1. FrNiSe2O8 (#2): r2SCAN+U average spin moment per Ni atom including induced moments 1 Bohr magnetons
2. FeCs3O3 (#14): DFT (r2SCAN) average spin moment per Fe atom including induced moments 4.89 Bohr magnetons